Calculated properties

## bare (001) surface of monoclinic HfO2, surface Hf atom (bonded to 6 O; 0.8 Å below the adsorbate-free surface's top heavy atom) beside intact adsorbed pyridine, adsorbate coverage of 0.95 per nm²
r2SCAN ΔSCF on r2SCAN+rVV10 geometries results
remark: its lab check passed, but had no case like this; the surface is metastable, as it has a lower form; its calibration, in a metal, may not carry over; a bond of the surface opens; less sure for a transition metal in a compound
Hf 4f7/2 core ionization energy (relative to the vacuum level of the surface with no adsorbate, calibrated using one experimental peak): 21.91 eV

## low-cristobalite SiO2 (101) facet terminated by single silanols at 4.9/nm², Hf atom (in Cl3H2HfO3Si; bonded to O and 3 Cl, and to O of the surface) of the adsorbed product of the step Si-O-H* + HfCl4 → Si-O-HfCl3* + HCl (earlier: SiCl4 binds at O-H and loses Cl as HCl, then H2O replaces the grafted group's Cl with OH, releasing HCl (three times)), adsorbate coverage of 0.61 per nm²
PBEsol ΔSCF on r2SCAN+rVV10 geometries results
remark: its lab check passed, but had no case like this; its calibration, in a metal, may not carry over; the product may have lower forms; less sure for a transition metal in a compound
Hf 4f7/2 core ionization energy (relative to the vacuum level of the surface with no adsorbate, calibrated using one experimental peak): 22.63 eV